Simulation summary

crystal, symmetry, method, B0 [GPa]
ZnC4H4SeS3, "P1, No. 1", GGA-PBEsol, 18
Al5Ni2Ru3, "P4/mmm, No. 123", MACE-MPA-0 (machine-learned potential), 182
ZnCuHf4, "P4/mmm, No. 123", MACE-MPA-0 (machine-learned potential), 117
In2VTi3Hf2C2, "Fmmm, No. 69", SevenNet-0 (machine-learned potential), 154
GeSnSSe, Cm, MACE-MPA-0 (machine-learned potential), 16
ordered Rb3Au2Br0.5Cl0.5, "I4/mmm, No. 139", HSE, 13
Ga4TeSe3, Pm, r2SCAN+D3(BJ), 30
CsRbIn2O2, Cm, MACE-MPA-0 (machine-learned potential), 20
TaCa4SbN6, "C2, No. 5", PET-OMat-S+D3(BJ) (machine-learned potential), 114
Sn3PdSr2, "Cm, No. 8", MACE-MPA-0 (machine-learned potential), 41
Hg7BeSSe7, "P3m1, No. 156", PET-MAD-S 1.6+D3(BJ) (machine-learned potential), 51
Pb3SeTe2, "P-3m1, No. 164", GGA-PBEsol, 47
In2ScKI5Cl, "P1, No. 1", GGA-PBEsol, 12
InLaZn2Si, "I4mm, No. 107", PET-OMat-S (machine-learned potential), 67
Bi2Fe2O7, "C2/m, No. 12", GGA-PBEsol, 43
LiSeAsS, "Pm, No. 6", GGA-PBEsol, 36